DFT results

1. InGaZnO4 (amorphous), Ga atom (with a share of the trapped electrons; neighbours O at 1.89, 1.90 and 1.91 Å; nearest metal Zn at 2.46 Å; 2.65 Å from the defect) at interstitial H (charge -1; as a hydroxyl; nearest metals In at 2.6 Å, Zn at 2.6 Å, Ga at 2.7 Å, In at 2.7 Å and In at 2.7 Å): LAK ΔSCF on r2SCAN geometries (remark: not checked against measurements; a learned potential made the glass; metals trap two of the electrons, and in HSE06 such forms are almost never as stable as charge +1; without the cell's charged background, about 0.2 eV higher per unit of positive charge) Ga 2p binding energy relative to the average for gallium in the defect-free film -0.43 eV